Calculated properties

We ran PET-OMat-S (machine-learned potential) on Cd<sub>3</sub>Hg<sub>2</sub>Se<sub>5</sub> [R3m, No. 160] (-0.5% (10-10) biaxial strain) (remark: without LO-TO splitting) and found that its highest Γ-point phonon frequency is 179 cm^-1.

When Ga<sub>5</sub>N<sub>2</sub>As<sub>3</sub> [R3m, No. 160] (at a pressure of 3 GPa) is calculated with DFT (r2SCAN), the softest optical mode frequency at q = 0 (negative if unstable) is 47.41 cm^-1.

We ran rev-vdW-DF2 on In<sub>4</sub>Ga<sub>3</sub>AlSb<sub>8</sub> [P-4m2, No. 115] (remark: doubtful: it includes the strain energy of another functional's geometry) and found that its formation energy is -0.09 eV atom⁻¹.

We ran DD-r2SCANH on InAl<sub>2</sub>GaO<sub>6</sub> [Cm, No. 8] and found that its calculated band gap E<sub>g</sub> is 6.08 eV.